## gas-phase reaction SiF4 + H2O2 → SiF3OOH + HF
ωB97M-V//ωB97X-D3(BJ) results
ΔH_r(T = 298 K): 50.9 kJ mol⁻¹
ΔG_r at 1 bar and 100 °C: 49.5 kJ mol⁻¹
ΔG_r at 1 bar and 200 °C: 49.0 kJ mol⁻¹
ΔG_r at 1 bar and 300 °C: 48.3 kJ mol⁻¹
ΔG_r at 1 bar and 400 °C: 47.4 kJ mol⁻¹

## gas-phase protolysis MoH2(EtCp)2 + HCOOH → MoH2(EtCp)(HCOO) + EtCpH, EtCpH: 1-ethylcyclopentadiene
ωB97M-V//ωB97X-D3(BJ) results
remark: this method missed its lab check on transition metals' reaction enthalpies
ΔH_r(T = 298 K): 147.7 kJ mol⁻¹
ΔG_r at 1 bar and 100 °C: 134.9 kJ mol⁻¹
ΔG_r at 1 bar and 200 °C: 131.5 kJ mol⁻¹
ΔG_r at 1 bar and 300 °C: 128.1 kJ mol⁻¹
ΔG_r at 1 bar and 400 °C: 124.7 kJ mol⁻¹

## gas-phase ligand exchange RhCl3 + Si(CH3)3(N(CH3)2) → Rh(N(CH3)2)Cl2 + SiCl(CH3)3
CCSD(T)//ωB97X-D3(BJ) results
remark: not checked against measurements; a ground state's spin is unsure
ΔH_r(T = 298 K): -75.3 kJ mol⁻¹

## gas-phase reaction GaH2(C2H5) + H2 → GaH3 + C2H6
ωB97M-V//ωB97X-D3(BJ) results
ΔH_r(T = 298 K): -30.6 kJ mol⁻¹
ΔG_r at 1 bar and 100 °C: -31.7 kJ mol⁻¹
ΔG_r at 1 bar and 200 °C: -31.6 kJ mol⁻¹
ΔG_r at 1 bar and 300 °C: -31.2 kJ mol⁻¹
ΔG_r at 1 bar and 400 °C: -30.4 kJ mol⁻¹

## the gas-phase reaction Mo(MeCp)(CO)(NO) + SiH3NHSiH3 → MoH(N(SiH3)2)(MeCp)(CO)(NO), second reactant: a molecular model of an imide bridge; surface modeled: silicon nitride
r²SCAN-D4//ωB97X-D3(BJ) results
remark: not checked against measurements; the path may end in a higher isomer of the product
ΔH_r(T = 298 K): -98.8 kJ mol⁻¹

## the gas-phase ligand exchange Ta(N(CH3)2)5 + AlH(CH3)2 → TaH(N(CH3)2)4 + Al(N(CH3)2)(CH3)2
PBE0-D3(BJ)//ωB97X-D3(BJ) results
remark: not checked against measurements
ΔH_r(T = 298 K): -32.8 kJ mol⁻¹

## the gas-phase ligand exchange RuF5 + SiH3N(CH3)2 → Ru(N(CH3)2)F4 + SiH3F
CCSD(T)//ωB97X-D3(BJ) results
remark: not checked against measurements
ΔH_r(T = 298 K): -260.6 kJ mol⁻¹

## the gas-phase oxidative addition Co(CO)3 + CH4 → CoH(CH3)(CO)3
PBE0-D3(BJ)//ωB97X-D3(BJ) results
remark: the same calculation in ωB97M-V missed its lab check on transition metals' reaction enthalpies; a species has a lower, rearranged form
ΔH_r(T = 298 K): 81.2 kJ mol⁻¹

## gas-phase proton-transfer ligand exchange between AlH(CH3)2 and (CH3)3CNH2 forming AlH((CH3)3CNH)(CH3) + CH4
PBE0-D3(BJ)//ωB97X-D3(BJ) results
ΔH_r(T = 298 K): -96.1 kJ mol⁻¹

## gas-phase oxidative addition Rh(EtCp) + HBr → RhH(EtCp)Br
PW6B95-D3(BJ)//ωB97X-D3(BJ) results
remark: the same calculation in ωB97M-V missed its lab check on transition metals' reaction enthalpies
ΔH_r(T = 298 K): -217.7 kJ mol⁻¹

## gas-phase protolysis Ru(CH3)Cp(CO)2 + CH3OH → Ru(CH3O)(CH3)(CO)2 + CpH
r²SCAN-D4//ωB97X-D3(BJ) results
remark: the same calculation in ωB97M-V missed its lab check on transition metals' reaction enthalpies
ΔH_r(T = 298 K): 145.9 kJ mol⁻¹

## gas-phase abstraction Sc(Me-amd)Cp2 + CH3 → Sc(CH3NC(CH3)NCH2)Cp2 + CH4, Me-amd: N,N'-dimethylacetamidinate
PW6B95-D3(BJ)//ωB97X-D3(BJ) results
remark: the same calculation in ωB97M-V missed its lab check on transition metals' reaction enthalpies
ΔH_r(T = 298 K): -92.5 kJ mol⁻¹